{"compound": "initially bare β-Si3N4(10-10) surface at an adsorbed Cl coverage of 9.1 nm⁻²", "system": "1.32 nm² cell", "method": "HSE06//r2SCAN+rVV10", "remark": "a rebuilt layer, which a real surface needn't reach", "vacuum-referenced VBM of the slab's upper half [eV]": -6.23, "E_LUMO − E_vac for the upper half of the slab [eV]": -2.16}